LDA+U, by the generalised Bloch theorem predicts that CoFe2In3AlO10 (space group R3m) has a spin-spiral wavelength λ (generalised Bloch theorem) of 10 angstrom.

LDA+U, by the generalised Bloch theorem gives MoFeNaO5 (space group P3m1) a spin-spiral wavelength λ (generalised Bloch theorem) of 10 angstrom.

LDA+U, by the generalised Bloch theorem predicts that MnFeIn2O6 (space group P-6m2) has a spin-spiral wavelength λ (generalised Bloch theorem) of 5 angstrom.